First-principles data

Task: estimate the PBE result for BaCdO2 (P4/mmm) (remark: doubtful).
Answer: mean density of states in a window of roughly ±0.4 eV centred on EF 0.124 states/eV per atom

Task: estimate the optB88-vdW result for the neutral V_Al defect (site 3 of 3) in TiWAl6 (Cmmm) (32 atoms per supercell).
Answer: mean density of states in a window of roughly ±0.4 eV centred on EF 0.363 states/eV per atom

Task: estimate the PBE result for the Zr_V defect in TaVC (P-3m1) (1 of 8 replaced).
Answer: mean density of states in a window of roughly ±0.4 eV centred on EF 0.507 states/eV per atom

Q: What does LDA give for TaWSSe3 (P3m1) (remark: doubtful)?
A: The mean density of states in a window of roughly ±0.4 eV centred on EF is 0.384 states/eV per atom.

Q: What does PBEsol give for the neutral C_N defect in CrMoCN (P-6m2) (32 atoms per supercell)?
A: The mean density of states in a window of roughly ±0.4 eV centred on EF is 0.367 states/eV per atom.

Task: estimate the r2SCAN result for the O_C defect in Ti2CN (R-3m) (doped with 14.3% oxygen).
Answer: mean density of states in a window of roughly ±0.4 eV centred on EF 0.319 states/eV per atom

Task: estimate the PBE+D3(BJ) result for a neutral Pb vacancy in beta-LiPb (Pm-3m) (32-atom cell).
Answer: mean density of states in a window of roughly ±0.4 eV centred on EF 0.350 states/eV per atom

Task: estimate the r2SCAN result for Hf2TaNbN4 (P3m1).
Answer: mean density of states in a window of roughly ±0.4 eV centred on EF 0.242 states/eV per atom

Q: What does PBE+D3(BJ) give for the N_S defect (next to 3 Hf) in HfNbS4 (P-3m1) (doped with 6.25% nitrogen)?
A: The mean density of states in a window of roughly ±0.4 eV centred on EF is 0.370 states/eV per atom.

Q: What does r2SCAN give for the neutral V_B defect in beta-MoB (28 atoms per supercell)?
A: The mean density of states in a window of roughly ±0.4 eV centred on EF is 0.406 states/eV per atom.

Q: What does WC give for the Zn_Co defect in L11 CoPt (doped with 12.5% zinc)?
A: The mean density of states in a window of roughly ±0.4 eV centred on EF is 1.114 states/eV per atom, the spin polarisation near the Fermi level is -58.53 %, the net spin magnetisation per cell is 13.99 Bohr magnetons and the maximum site-projected spin moment is 1.870 Bohr magnetons.

Q: What does PBE give for V4SnGe3H4 (P-6m2)?
A: The mean density of states in a window of roughly ±0.4 eV centred on EF is 0.527 states/eV per atom and the mixing enthalpy with respect to P-6m2 VSnH and P-6m2 VGeH is 23.59 meV atom⁻¹.